* Ge₃Si (P4̄m2), under biaxial strain of -2% in the (100) plane: GGA-PBEsol unit cell dimension c 5.497 angstrom, calculated density 4.742 g cm⁻³, mean nearest-neighbor separation 2.396 angstrom, min. Si–1NN distance 2.380 angstrom, distance from silicon to the furthest atom in its first coordination sphere 2.403 angstrom, strain component in the direction normal to (100) 1.089 %
* CdNiSi₂O₆ (C2/c): GGA-PBEsol net spin moment 0.20 μB per atom
* BaSrTi2O6 (P4/mmm), -1.2% biaxial strain in the (100) plane: CHGNet 0.3.0 (machine-learned potential) V/N 12.5 Å^3/atom
* ScInGe (F4̄3m): GGA-PBE calculated density 5.098 g cm⁻³, mean nearest-neighbor separation 2.908 angstrom, a-axis lattice constant 6.715 angstrom, ⟨dNN⟩ (In site, 8-fold coordination) 2.908 angstrom
* LiAgIn₂Se₄ (I4̄): GGA-PBEsol a-axis lattice constant 6.011 angstrom, unit cell dimension c 11.74 angstrom, calculated density 5.171 g cm⁻³, mean nearest-neighbor separation 2.556 angstrom
* antifluorite K₂Te, under 2 GPa pressure: r²SCAN a-axis lattice constant 7.892 angstrom, calculated density 2.780 g cm⁻³, mean nearest-neighbor separation 3.418 angstrom, min. Te–1NN distance 3.418 angstrom, distance from tellurium to the furthest atom in its first coordination sphere 3.418 angstrom, volumetric change -10.38 %; vs measured: K2Te (antifluorite, Fm-3m) at ambient pressure: a = 8.152 Å; K2Te (fluorite, Fm-3m) at ambient pressure: density = 2.52 g/cm³ (pycnometric)
* SnTiC₂ (R3̄m), under 6 GPa pressure: PBE+SOC DOS within ~0.2 eV of EF 0.196 states/eV per atom, mean Fermi speed 5.079 10⁵ m/s
* Ba2LaAg3O6 (P4/mmm): GGA-PBE (remark: doubtful) DOS within ~0.4 eV of EF 0.141 states/eV per atom